Simulation summary

Task: estimate the r2SCAN + SOC result for monoclinic InLa2O6Rb3 [No. 12].
Answer: magnitude of the valence-band spin splitting 0.00 meV, spin-splitting parameter α of the valence band 0.00 eV Å, magnitude of the conduction-band spin splitting 0.00 meV and CB spin-splitting coefficient α 0.00 eV Å

Q: What does r2SCAN+rVV10 give for the 121Sb Mössbauer spectrum of TlSbSeS [P-1]?
A: The Sb Mössbauer shift δ (w.r.t. InSb) is -4.12 mm/s, the quadrupole coupling eQV_zz at the Sb site is 10.20 mm/s, the EFG Vzz (Sb) is -23.3 ×10²¹ V/m² and the quadrupole asymmetry parameter for antimony is 0.53.

Q: What does r2SCAN give for HfNiIrGa [F-43m]?
A: The reflectance dip wavelength is 510 nm and the reflectivity at the dip is 38 %.

Task: estimate the r2SCAN shifted to the HSE06 gap result for monoclinic CaCuSe3Y [No. 11].
Answer: static refractive index n(0) 2.56, electronic dielectric constant 6.53, n at 589 nm 2.79, long-wavelength birefringence 0.067, birefringence at 589 nm 0.110 and direct-transition absorption onset at α = 1 × 10⁴ cm⁻¹ 2.28 eV

Q: What does r2SCAN+U give for KIn2PuBr6 [R3]?
A: The energy above the convex hull is 31 meV per atom and the density ρ is 4.20 g/cm³.

Task: estimate the r2SCAN result for orthorhombic MnPtZn2 [No. 59].
Answer: absolute value of eQV_zz/h at the zinc nucleus 5.73 MHz and highest-frequency Zn NQR line 1.52 MHz

Task: estimate the r2SCAN result for monoclinic PdPt5Y4 [No. 12].
Answer: 400–700 nm absorption cross section per volume of a sphere in water in the small-particle limit 15 μm²/μm³ and 700–1350 nm absorption cross section per volume of a sphere in water in the small-particle limit 6.6 μm²/μm³

Task: estimate the r2SCAN result for HfZrBiAs [P-6m2].
Answer: unscreened plasma energy of the conduction electrons 2.31 eV, lowest principal unscreened plasma frequency 2.01 eV, lowest plasmon energy 17.58 eV, opaque-surface solar absorptance α_sol 48 %, T_vis of a 10 nm film 27 % and width of the hyperbolic region 0.00 eV

Task: estimate the HSE06 result for orthorhombic Ag2F7FeNi [No. 74].
Answer: calculated min. direct gap 2.60 eV

Q: What does r2SCAN give for CsK(ClO4)2 [R-3m]?
A: The mean Bader charge on cesium atoms is 0.94 e, the mean Bader charge on potassium atoms is 0.91 e, the mean Bader charge on chlorine atoms is 3.32 e and the mean Bader charge on oxygen atoms is -1.06 e.

Task: estimate the r2SCAN result for BaCuZn2 [R-3m].
Answer: real part of the dielectric function at 633 nm -12 and ε2 at 633 nm 9.1

Q: What does r2SCAN+rVV10 give for tetragonal Ac4S3Si [No. 139]?
A: The avg. Bader vol. (Ac) is 26.9 Å^3, the avg. Bader vol. (Si) is 37.7 Å^3 and the avg. Bader vol. (S) is 30.8 Å^3.

Q: What does r2SCAN+rVV10 give for tetragonal C8H12O8Si [No. 114]?
A: The energy separation between the two highest valence bands is 0.00 eV.

Task: estimate the r2SCAN result for orthorhombic Ba4GaIr2O10 [No. 36].
Answer: energy offset ΔE to the next same-spin valence band 0.00 eV

Task: estimate the r2SCAN result for monoclinic CaCoMg14 [No. 6].
Answer: Mg–Co nearest-neighbor distance 2.87 angstrom, Mg–Mg nearest-neighbor distance 2.95 angstrom and Ca–Co nearest-neighbor distance 3.12 angstrom

Task: estimate the r2SCAN result for monoclinic Ag2MgPd2 [No. 12].
Answer: ρ × λ (worst axis) 11.3 ×10⁻¹⁶ Ω m²

Q: What does r2SCAN give for monoclinic O5PSb [No. 15]?
A: The Sb 5s PDOS per atom integrated over occupied states is 0.7, the occupied Sb 5s band center relative to the valence band maximum is -8.99 eV, the Sb 5p PDOS per atom integrated over occupied states is 1.1, the occupied Sb 5p band center relative to the valence band maximum is -5.72 eV, the P 3p PDOS per atom integrated over occupied states is 1.1 and the occupied P 3p band center relative to the valence band maximum is -5.26 eV.

Q: What does r2SCAN+rVV10 give for orthorhombic Bi [No. 62]?
A: The calculated fundamental gap including spin–orbit effects is 0.00 eV.
Experiment gives Bi (phase not stated) a band gap of 0.8 eV (monolayer, planar honeycomb bonded to SiC(0001), topologically nontrivial gap).

Q: What does r2SCAN+rVV10 give for C13H9Cl2NO3S [P-1]?
A: The energy separation between the two highest valence bands is 0.02 eV.

Q: What does r2SCAN + SOC give for rhombohedral BrCl4K5 [No. 166]?
A: The magnitude of the valence-band spin splitting is 0.00 meV, the spin-splitting parameter α of the valence band is 0.00 eV Å, the magnitude of the conduction-band spin splitting is 0.00 meV and the CB spin-splitting coefficient α is 0.00 eV Å.

Q: What does HSE06 give for orthorhombic Mn2O7Si2 [No. 63]?
A: The calculated energy gap is 3.2 eV.

Task: estimate the r2SCAN result for cubic AlF6H6KO2 [No. 205].
Answer: band-gap shift per unit pressure 128 meV/GPa, calculated ∂Eg/∂(ln V) -4.52 eV, calculated hydrostatic deformation potential of the lowest direct gap (dE/d ln V) -4.44 eV and bulk modulus B 35.2 GPa

Task: estimate the r2SCAN + SOC result for Ge2SiAs3 [C2/m].
Answer: magnitude of the valence-band spin splitting 0.00 meV, spin-splitting parameter α of the valence band 0.00 eV Å, magnitude of the conduction-band spin splitting 0.00 meV and CB spin-splitting coefficient α 0.00 eV Å

Task: estimate the r2SCAN result for tetragonal AlCrPt6 [No. 123].
Answer: formation energy from the elements -0.5 eV/atom

Task: estimate the r2SCAN result for tetragonal In2PdPr [No. 107].
Answer: ε2 at 0.5 eV excluding the intraband (Drude) term 73, ε2 at 0.75 eV excluding the intraband (Drude) term 42, ε2 at 1 eV excluding the intraband (Drude) term 36, ε2 at 1.25 eV excluding the intraband (Drude) term 31, ε2 at 1.5 eV excluding the intraband (Drude) term 28 and ε2 at 2 eV excluding the intraband (Drude) term 23

Q: What does r2SCAN+rVV10 shifted to the HSE06 gap give for Rb2Tl2PbCl6 [C2/m]?
A: The refractive index (589 nm, 33° from c) is 1.87, the real part of the refractive index at 589 nm with the electric field 53° off the a axis is 1.91 and the nb(589 nm) is 1.91.

Task: estimate the r2SCAN result for tetragonal Al2MgZn [No. 119].
Answer: Zn 3d PDOS per atom integrated over occupied states 9.9, occupied Zn 3d band center relative to the Fermi level -7.75 eV, Al 3p PDOS per atom integrated over occupied states 2.8 and occupied Al 3p band center relative to the Fermi level -3.75 eV

Task: estimate the r2SCAN+rVV10 result for cubic Ba3OSi [No. 221].
Answer: Ba–O nearest-neighbor distance 2.67 angstrom and Ba–Si nearest-neighbor distance 3.77 angstrom

Task: estimate the r2SCAN result for monoclinic Ca4Ga3Pd2 [No. 12].
Answer: calcium 3d density of states at the Fermi energy per eV per calcium atom 0.34, palladium 4d density of states at the Fermi energy per eV per palladium atom 0.17, gallium 4s density of states at the Fermi energy per eV per gallium atom 0.039 and gallium 4p density of states at the Fermi energy per eV per gallium atom 0.52

Task: estimate the r2SCAN result for orthorhombic Ge3NiTb [No. 65].
Answer: Tb 5d PDOS per atom integrated over occupied states 2.3, occupied Tb 5d band center relative to the Fermi level -2.92 eV, Ni 3d PDOS per atom integrated over occupied states 8.9, occupied Ni 3d band center relative to the Fermi level -2.58 eV, Ge 4s PDOS per atom integrated over occupied states 1.4 and occupied Ge 4s band center relative to the Fermi level -9.18 eV

Q: What does r2SCAN give for orthorhombic AgZn3 [No. 44]?
A: The Ag–Zn nearest-neighbor distance is 2.70 angstrom and the Zn–Zn nearest-neighbor distance is 2.70 angstrom.

Q: What does r2SCAN+rVV10 give for tetragonal In2SnTe [No. 122]?
A: The band-gap shift per unit pressure is 140 meV/GPa, the calculated ∂Eg/∂(ln V) is -5.38 eV, the calculated hydrostatic deformation potential of the lowest direct gap (dE/d ln V) is -5.38 eV and the bulk modulus B is 38.5 GPa.